crystal  space group  method  energy of formation [eV per atom]  observed
NbFe4Pt5  P4/mmm, #123  DFT (r2SCAN)  -0.41  -
YFe4As12  Im-3  DFT (r2SCAN)  -0.28  -
Sr2Pt3Zn6  P-62m, #189  DFT (r2SCAN)  -0.56  -
C28H28O2P2  P-1  r2SCAN+rVV10  -0.13  -
La2Pt8Si  Amm2, #38  DFT (r2SCAN)  -1.03  -
PbFeO4  P2/c  r2SCAN+U  -1.12  -
SrIrSb  C2/m, #12  r2SCAN+rVV10  -0.69  -
CaAgSeF  P4/nmm, #129  DFT (r2SCAN)  -2.20  -
SrAcCu2F8  I-4  DFT (r2SCAN)  -3.17  -
NH6AsO4  I-42d  DFT (r2SCAN)  -0.91  formation enthalpy = -251.47 kcal/mol (298 K)
Y2Cu3AuGe4  P-4m2, #115  DFT (r2SCAN)  -0.50  -
CH4MoN2O4  P2/c, #13  r2SCAN+rVV10  -1.09  -